crystal; symmetry; case; theory; surface energy [J/m²]; measured
B1 MgO; -; (001) surface, 12.6 Å thick; r2SCAN; 1.10; surface energy = 1.2 J/m² ((001) face, extrapolated to 0 K)
zinc blende GaP; -; (110) surface, 5.8 Å thick; PBEsol; 0.94; surface energy = 1.9 J/m² (zinc-blende, (110) face)
Pt3Au; C2/c; (001) surface, 4.6 Å thick; EAM (force field); 1.05; -
CoNiGeSi; Pmn21; (010) surface, 10.5 Å thick; r2SCAN; 2.31; -